compound  symmetry  method  result
SrFe₂(P₂O₇)₂  No. 2  r²SCAN+U  Curie point 33 K; magnetic ordering temperature in the mean-field approximation 48 K; Curie–Weiss temperature -58 K; magnon band width 5.5 meV
CrSO₄·5H₂O  No. 2  r²SCAN+U+rVV10  Curie point 0.72 K; magnetic ordering temperature in the mean-field approximation 1.2 K; Curie–Weiss temperature 1.2 K; magnon band width 0.27 meV; spin-wave stiffness 0.65 meV Å²; exchange constant A 0.01 pJ/m